Computed values

Task: estimate the vdW-DF2 result for triclinic C18H12N4 (space group No. 2) (+3% (001) biaxial strain).
Answer: calculated min. direct gap 1.717 eV